With the study of a defect (r2SCAN+rVV10, against HSE06's band edges), we obtain for P_S in hexagonal NbNaS2 [No. 194] a defect formation enthalpy at mid-gap EF under the growth conditions most favourable to the defect of 0.25 eV.
With the study of a defect (r2SCAN+rVV10, against HSE06's band edges), we obtain for Li_Ge in orthorhombic ordered GeTe0.25Se0.75 [No. 31] a defect formation enthalpy at mid-gap EF under the growth conditions most favourable to the defect of -0.39 eV and an E_form (lowest-energy defect site, midgap EF, growth conditions favouring the defect) of -0.39 eV.